* reaction Zr(CH3CH(CH2)CH3)Cl3* → ZrCl3* + CH3CH(CH2)CH3* on Al-terminated D023-ZrAl3(110): rev-vdW-DF2 dTS(Zr-C), breaking bond 4.04 Å, imaginary frequency of the transition state (magnitude, rigid slab) 44 1/cm, net atomic Bader charges summed over the adsorbate in the transition state -1.44 e, zero-point energy correction to the forward activation energy -0.05 eV
* ferroelectric o-phase (Pca21) Hf0.5Zr0.5O2 (001) layer between two grounded Ti-terminated TiN (111) contacts, 8 cation planes thick, ordered alloy, rock-salt TiN strained to fit the film, abrupt single-domain model, polarization counted from cubic fluorite, polarized from bottom to top, with one added O atom between cation planes 3 and 4 from the bottom, one per 79 Å², neutral cell: PBEsol on r2SCAN+rVV10 geometries (remark: not checked against measurements; the film became distorted at an interface) E_f of the added O vs. O2 at 0 K (uncorrected) -2.77 eV
* cyclic adsorbate cyclo[CH2CH2CH2CH2CH2CH2CH2CH2] on an Ir(100) slab: r2SCAN+rVV10//rev-vdW-DF2 (remark: the same calculation in rev-vdW-DF2 missed its lab check on binding energies) adsorption free energy in the harmonic approximation at 200 °C and 10 Pa 0.06 eV, adsorption free energy in the harmonic approximation at 300 °C and 10 Pa 0.32 eV, adsorption free energy in the harmonic approximation at 400 °C and 10 Pa 0.57 eV
* ZrSiO4 (I41/amd), N on O's site, net spin 0 μB at charge +5 and 1 μB at charge +4, in a metastable form at charge +4: HISS (remark: it has rearranged away from the named sites; the same atoms are lower as another defect; an unsure charge correction) mass-weighted displacement ΔQ between charge states +5 and +4 9.65 amu^½ Å, largest atomic displacement between the +5 and +4 charge states 1.32 Å